Crystal, Space group, System, Functional, Remark, Result, expt.
Sr₂CuO₂ClBr, I4mm, -, SCAN+rVV10, -, electronic DOS in a window of about ±0.4 eV centered on the Fermi energy 0.126 states/eV per atom, -
InGa₃As₂Sb₂, Cm, -, HSE, -, atomic volume 27.2 Å^3/atom, -
Ba₂FeBiO₆, Fm3̄m, "(110) face, 11.7 Å thick film", r²SCAN+rVV10, not the ground state, vacuum work function 4.79 eV, -
CaTi2O4-type MgAl₂O₄, -, "P atom occupying a Mg lattice site, 16.7% P doping", r²SCAN-L, -, calculated HOMO-LUMO gap 1.542 eV, -
SrAuCuGe₂, I4̄m2, -, r²SCAN, -, formation energy from the elements -0.45 eV/atom, -
SrRu₂P₂, I4/mmm, "Ir atom occupying a Ru lattice site, substituted fraction x = 1/10", PET-OMat-S (machine-learned potential), -, substitution energy E_sub -0.03 eV, -
SrScAgTe₃, P2₁/m, "(100) face, 16.2 Å thick film", GGA-PBEsol, -, calculated band gap Eg 0.39 eV, -
ZrNi₂Si₂, I4/mmm, "Ru atom occupying a Si lattice site, substituted fraction x = 1/10", vdW-DF-C09, -, electronic DOS in a window of about ±0.4 eV centered on the Fermi energy 0.618 states/eV per atom, -
Ni₂ZnSn₃Pb, Cm, -, r²SCAN, -, atomic volume 20.1 Å^3/atom, -
Li8Be4SnGe3, P-43m, -, r²SCAN, -, atomic volume 12.8 Å^3/atom, -
Cd₂HgSeTe₂, Cm, -, HSE, -, smallest interatomic separation 2.663 Å, -
Y₃Sn₇, Cmmm, "(100) face, 6.5 Å thick film", r²SCAN, "doubtful: the cells may differ in a second way, such as a distortion that only some of them made, so their differences needn't come from the stated change", electronic DOS in a window of about ±0.2 eV centered on the Fermi energy 0.640 states/eV per atom, -
SrLaPd2As2, Imm2, -, GGA-PBEsol, -, "electronic DOS in a window of about ±0.4 eV centered on the Fermi energy 0.394 states/eV per atom; arithmetic mean of the Voigt and Reuss shear moduli 38.26 GPa; Hill Young's modulus EH 100.2 GPa; highest Gamma-point phonon wavenumber of the calculated cell 230.2 1/cm; Poisson's ratio (Voigt–Reuss–Hill average) 0.309; speed of sound (longitudinal, polycrystalline) 4.348 km s⁻¹", -
ScHfZr₆, P6̄m2, "Mo atom occupying a Zr lattice site (site 1 of 2), substituted fraction x = 1/18", rev-vdW-DF2, -, electronic DOS in a window of about ±0.4 eV centered on the Fermi energy 1.082 states/eV per atom, -
CdHg₃ZnTe₅, R3m, -, PET-OMat-S (machine-learned potential), without LO-TO splitting, ω_max(Γ) 167 1/cm, -
AuCu, I4₁/amd, -, r²SCAN, -, lattice parameter a 3.799 Å; lattice parameter c 8.116 Å; crystal density 14.77 g/cm³; avg. NN distance rNN 2.686 Å; smallest interatomic separation 2.686 Å, "AuCu (tetra-auricupride, P4/mmm): density 15.03 g/cm³"